DFT results

hybrid DFT (HSE06) predicts that interstitial Sc in diamond cubic Si [Fd-3m] (in its lowest form at each charge) (remark: a charge isn't stable at this strain) has a formation energy relative to the unstrained crystal at -2% biaxial strain in the (001) plane, most stable orientation, defect charge +3, Fermi energy at the valence band edge of 565 meV and a formation energy relative to the unstrained crystal at +2% biaxial strain in the (001) plane, most stable orientation, defect charge +3, Fermi energy at the valence band edge of 234 meV.